Simulation summary

Calculations on TlPTeO5 (P-1) with r²SCAN shifted to the HSE06 gap yield a zero-frequency electronic refractive index of 1.89, an ε∞ of 3.59, a real part of the complex refractive index at 589 nm of 1.94, a long-wavelength birefringence of 0.125, a Δn(589 nm) of 0.143 and an Abbe's number of 29.
Calculations on RbTl2In3Br6 (C2/m) with r²SCAN+rVV10 yield an energy offset between the first and second valence bands of 0.19 eV.
With DFT-r2SCAN, we obtain for CaMgIrGe2 (I-4m2) a PDOS(EF) of calcium 3d orbitals per eV per atom of Ca of 0.48, a PDOS(EF) of iridium 5d orbitals per eV per atom of Ir of 1.00, a PDOS(EF) of germanium 4s orbitals per eV per atom of Ge of 0.045 and a PDOS(EF) of germanium 4p orbitals per eV per atom of Ge of 0.52.
With DFT-r2SCAN, we obtain for BaPd2Sn (P63/mmc) a minimum Pd–Sn interatomic distance of 2.72 Å and a minimum Ba–Pd interatomic distance of 3.26 Å.
Calculations on NiAuZn (I4mm) with DFT-r2SCAN yield an avg. Bader charge (Ni) of 0.01 e, an avg. Bader charge (Au) of -0.40 e and an avg. Bader charge (Zn) of 0.39 e.
With DFT-r2SCAN, we obtain for RbK2LuV2O8 (P-3m1) a number of 4f electrons per lutetium atom in filled states of 14, an occupied Lu 4f band centre relative to the VBM of -1.37 eV, a number of 3d electrons per vanadium atom in filled states of 3.0, an occupied V 3d band centre relative to the VBM of -2.80 eV, a number of 2p electrons per oxygen atom in filled states of 4.9 and an occupied O 2p band centre relative to the VBM of -1.72 eV.
Calculations on Sc3Zr3TaN8 (R-3m) with DFT-r2SCAN yield a real part of the relative permittivity at 633 nm of 2.4 and an imaginary part of the dielectric function at 633 nm of 0.90.
Calculations on La2AuIn8 (P4/mmm) with DFT-r2SCAN yield a number of 5d electrons per lanthanum atom in filled states of 2.5, a La 5d-band center vs. EF (occupied states) of -2.33 eV, a number of 4f electrons per lanthanum atom in filled states of 0.2, a La 4f-band center vs. EF (occupied states) of -1.14 eV, a number of 5d electrons per gold atom in filled states of 9.5 and an Au 5d-band center vs. EF (occupied states) of -5.50 eV.